A (11-20) slab of trigonal AuCu2 in P-3m1, trigonal (6.8 Å thick film) was studied in PBE, where its vacuum work function equals 4.75 eV.
Within rVV10, orthorhombic AuIPTe in Pmc21, orthorhombic (remark: doubtful: it includes the strain energy of another functional's geometry) is found to have an alloy formation enthalpy from the Pmma parent compounds AuTe2I and AuP2I of 24.88 meV per atom.